When an ordered monolayer of the phosphonic acid C18H39O3P (R-PO(OH)2 → RPO3H* + ½ H2, R = octadecyl) on bare WC(0001), ending in W (3.42 molecules/nm², 1 per cell) is calculated with optB88-vdW on rev-vdW-DF2 geometries (remark: not checked against measurements; noisy by about 0.05 eV), the work function of the bare surface is 5.07 eV. We ran r2SCAN meta-GGA on Co substituting for Al at the coincidence interface of Al3Sc(111) with Ru(0001) (one solute atom per 0.87 nm², matched at 3:13 surface cells, rotated by 16.1°, Ru strained by 2.7% and 2.7%) (remark: not checked against measurements; an idealized interface, with no sites tried inside the Ru) and found that its minimum segregation energy over all sites, relative to a substitutional site in bulk Al3Sc (negative if bound) is 0.04 eV. When As on C's site next to Be on C's site in C in Fd-3m (charge 0, spin 1/2, about C3v symmetry, nucleus: C with 3 C at 1.51 to 1.54 Å and 1 Be at 1.62 Å, 2.49 Å from the atom with the most spin, mean of 3 alike) is calculated with HSE06 hybrid DFT, the isotropic HFCC for ¹³C is 33.8 MHz, the ¹³C anisotropic hyperfine parameter b (A∥ = a + 2b) is 13.2 MHz, the spin density integrated over the atom's Voronoi cell is 0.103 electrons, the PAW-sphere s spin population of the atom is 0.007 electrons and the p-projected spin magnetization within the atom's PAW sphere is 0.070 electrons. When the activated complex through which TaI5 and SiH(CH3)3 exchange ligands in the gas phase to form TaHI4 and SiI(CH3)3 (via the spin-singlet route) is calculated with ωB97X-D3(BJ), the bond-breaking Ta···I distance is 2.85 Å, the Ta-I Mayer bond order (breaking bond) is 0.68, the bond-breaking Si···H distance is 1.90 Å, the Si-H Mayer bond order (breaking bond) is 0.22, the length of the developing tantalum–hydrogen bond is 1.78 Å and the Mayer bond order of the forming Ta-H bond is 0.64. When a Zn atom (bonded to 4 O at 1.87 to 2.13 Å) in amorphous In-Ga-Zn-O (In:Ga:Zn = 1:3:6) (pristine structure from quench run 7) is calculated with r2SCAN meta-GGA (remark: such values missed their lab check; a learned potential made the glass), the ⁶⁷Zn NQCC (C_Q) is -25.3 MHz and the quadrupolar asymmetry is 0.84. When an antimony dopant on a lanthanum site (SbLa) in A-lanthana (total magnetization (μB): 1 for q = -1, 0 for q = -2, metastable minimum for q = -1) is calculated with HISS (remark: one charge is never the lowest (negative U); the host also self-traps holes; such barriers missed their lab check, and real ones can be far lower), the Marcus barrier for hole capture in charge state -2 is 1.62 eV. When gaseous Zr(OMe)3(OSiMe3) (name: trimethoxo(trimethylsiloxo)zirconium) is calculated with binary-encounter-Bethe (BEB) theory on G0W0 levels//ωB97X-D3(BJ) (remark: not checked against measurements), the total electron-impact ionization cross section at 70 eV is 34.1 Å², the total electron-impact ionization cross section at 100 eV is 33.5 Å², the total electron-impact ionization cross section at 200 eV is 27.0 Å², the total electron-impact ionization cross section at 500 eV is 16.0 Å² and the total electron-impact ionization cross section at 1000 eV is 9.75 Å². When interstitial osmium (Os_i) diffusion in tungsten disilicide in I4/mmm is calculated with r2SCAN meta-GGA (remark: not checked against measurements; may not be converged with the cell's size), the transition-state solution energy of Os, highest saddle, vs. elemental bulk Os is 9.30 eV. We ran PBEsol on rescaled r2SCAN geometries on a freestanding NW (wire axis ∥ [110], D = 0.42 nm) of tantalum monocarbide in Fm-3m (4 atoms per unit cell, composition Ta2C2) and found that its broadened density of states at the Fermi level (EF in the band gap) is 0.360 states/(eV atom). We ran G0W0@ωB97X-D3(BJ)//ωB97X-D3(BJ) on gaseous PbF3 (name: lead trifluoride) (remark: not checked against measurements) and found that its binding energy of occupied level 1 counted down from the HOMO, degenerate levels counted once is 11.9 eV, its binding energy of occupied level 2 counted down from the HOMO, degenerate levels counted once is 13.9 eV, its binding energy of occupied level 3 counted down from the HOMO, degenerate levels counted once is 14.4 eV, its binding energy of occupied level 4 counted down from the HOMO, degenerate levels counted once is 14.7 eV, its binding energy of occupied level 5 counted down from the HOMO, degenerate levels counted once is 14.9 eV and its binding energy of occupied level 6 counted down from the HOMO, degenerate levels counted once is 15.7 eV. We ran rev-vdW-DF2//r2SCAN+rVV10 on the etch step *YF3 + *O + HF(g) + HF(g) → *YF3-F + *O-H + HF(g) (HF splitting its H-F bond over YF3 and O, with a second HF as the proton's relay) on fluorinated bixbyite Y2O3(111), with 9.3 F per nm² (simulation box with 1.94 nm² in-plane area) (remark: not checked against measurements; the surface has many forms, and lower ones may exist) and found that its co-adsorption energy of the two reactant molecules (negative if bound) is -1.34 eV, its E_rxn (non-interacting products minus non-interacting reactants) is 0.17 eV and its ΔE_rxn from isolated reactants to adsorbed products (before desorption) is -0.86 eV. We ran harmonic transition-state theory on r2SCAN+rVV10//rev-vdW-DF2 on the conversion of surface-bound N2O to surface-bound NO and one N adatom on Ir(111) with acac preadsorbed at an areal density of 3.1 nm⁻² (1.61 nm² cell, acac: acetylacetonate) (remark: the same calculation in rev-vdW-DF2 missed its lab check on clean surfaces' barriers; the layer has a lower arrangement that the search missed; the barrier may be far too high, as the path may not begin at the reactant's lowest pose; the search may have missed a lower arrangement of the layer) and found that its log10 γ (reaction probability per gas-phase collision with the surface, no blocking by the layer, 300 °C) is -2.9.